First-principles data

| compound | case | theory | remark | result |
|---|---|---|---|---|
| O vacancy near the amorphous Al2O3/β-Ga2O3(-201) interface | 1.0 Å from interface 2 in a-Al2O3, coordinated by 3 Al | HSE06 | one site in one model; one charge is only metastable; a lower structure may be missing; this method missed its lab check | ε(+2/0) − E_VBM, a-Al2O3 3.83 eV; energy from the +2/0 transition level up to the amorphous Al2O3 CBM 1.61 eV |
| gas-phase reaction AlF2I → AlF2 + I | - | optB88-vdW//PBE0-D3(BJ) | not checked against measurements | ΔH_298K of reaction 311.5 kJ/mol |